ordered BeCd$_{0.5}$Zn$_{0.5}$Se$_{2}$ (R3m); PET-MAD-S 1.6 (machine-learned potential); stiffness matrix element C44: 28.40 GPa; Poisson's ratio (Voigt–Reuss–Hill average): 0.277; v$_{L}$ (polycrystal): 4.556 km s⁻¹; transverse sound velocity v$_{t}$ of the polycrystalline aggregate: 2.530 km s⁻¹; elastic Debye temperature θ$_{D}$: 302.8 K
Al3 Mn2 V1 (P4/mmm); MACE-MPA-0 (machine-learned potential); stiffness matrix element C44: 114.2 GPa; Poisson's ratio (Voigt–Reuss–Hill average): 0.292; v$_{L}$ (polycrystal): 6.910 km s⁻¹; transverse sound velocity v$_{t}$ of the polycrystalline aggregate: 3.747 km s⁻¹; elastic Debye temperature θ$_{D}$: 521.1 K